HSE06 run on TaNb2W2Mo (Amm2) finished: calculated bandgap = 0.0 eV